{"formula": "SrNb2CN2", "sg": "P-3m1, trigonal", "case": "(01-12) surface plane", "xc": "PBE", "workfunction [eV]": 2.33}
{"formula": "CaNiSi2", "sg": "Cmcm", "case": "(100) surface, no spin", "xc": "r2SCAN", "E_surf [J m⁻²]": 1.23}
{"formula": "Ca2YMg4Ge4", "sg": "Immm", "case": "(001) surface", "xc": "r2SCAN", "E_surf [J m⁻²]": 0.81}
{"formula": "K2NaLu3O6", "sg": "C2/m, monoclinic", "xc": "r2SCAN", "ΔHf [eV per atom]": -3.00}